First-principles data

Q: What does DFT (r2SCAN) give for the (116) surface of SrRh2P2 (space group I4/mmm)?
A: The specific surface energy is 0.9 J m-2.

Task: estimate the DFT (r2SCAN) result for Ge2Na6S7 (11-1) (space group C2/c).
Answer: specific surface energy 0.3 J m-2

Q: What does r²SCAN+rVV10 give for Ag2HgS4Si (001) (space group I-42m)?
A: The specific surface energy is 0.5 J m-2.

Q: What does DFT (r2SCAN) give for BCSc (11-24) (space group P6_3/mmc)?
A: The specific surface energy is 2.0 J m-2.

Q: What does DFT (r2SCAN) give for MnSb2Ti5 (210) (space group I4/mcm)?
A: The specific surface energy is 1.4 J m-2.

Q: What does DFT (r2SCAN) give for Ga6LiTi (112) (space group P4/mmm)?
A: The specific surface energy is 0.6 J m-2.

Q: What does r²SCAN+rVV10 give for the (130) surface of MgNiIn4 (space group Cmcm) (no spin)?
A: The specific surface energy is 0.9 J m-2.

Q: What does DFT (r2SCAN) give for Rh3Y (10-13) (space group P6_3/mmc)?
A: The specific surface energy is 2.1 J m-2.

Q: What does DFT (r2SCAN) give for the (110) surface of AgBi3O6 (space group P2/m)?
A: The specific surface energy is 0.4 J m-2.

Task: estimate the DFT (r2SCAN) result for the (001) surface of NaNb3O8 (space group P21/c).
Answer: specific surface energy 0.7 J m-2

Q: What does DFT (r2SCAN) give for MgPd8 (301) (space group I4/mmm)?
A: The specific surface energy is 1.5 J m-2.

Q: What does r²SCAN+rVV10 give for the (102) surface of orthorhombic BaI2 (space group Pnma)?
A: The specific surface energy is 0.3 J m-2.